Crystal, System, Functional, Net spin on all the Cr atoms [electrons], Net spin on all the N atoms [electrons], Net spin on all the O atoms [electrons], Net spin on all the Si atoms [electrons]
sinoite (Si₂N₂O), "Cr substituting for Si, q = -2, S = 2, approximate C1 symmetry", r²SCAN on HSE06 geometries, 3.56, 0.20, 0.12, 0.12